Formula & System & Functional & Remark & Result \\
\hline
bare β-Ga2O3(010) & surface Ga atom (bonded to 3 O, and to Cl of the adsorbate; 0.1 Å above the adsorbate-free surface's top heavy atom; one of 2 alike) beside the adsorbed product of the step HfCl4 → HfCl3* + Cl*, coverage 0.73 per nm² & r2SCAN on r2SCAN+rVV10 geometries & the surface is metastable, as it has a lower form; the product may have lower forms & Bader charge of Ga (ground state) 1.80 e; Bader charge of Ga (with the core hole, counting its charge) 2.16 e; range of the initial-state Ga 2p3/2 shifts over the like atoms (highest less lowest) 0.15 eV \\
AsGa & substitutional Zr impurity at the Ga site (ZrGa), charge +1, atom: Ga with 4 As at 2.44 to 2.48 Å, 4.1 Å from the defect & r²SCAN & - & Bader charge of Ga (ground state) 0.67 e; change in the Bader charge of Ga (from the perfect crystal) 0.00 e \\
pristine surface of amorphous InGaZnO4 & surface Ga atom (bonded to 3 O, and to C of the adsorbate; 1.8 Å below the adsorbate-free surface's top heavy atom) beside intact adsorbed C2H4, surface concentration Γ = 0.86 nm⁻² & r2SCAN on r2SCAN+rVV10 geometries & one small patch, and a learned potential made the glass; a bond of the surface opens & Bader charge of Ga (ground state) 1.62 e; Bader charge of Ga (with the core hole, counting its charge) 1.96 e \\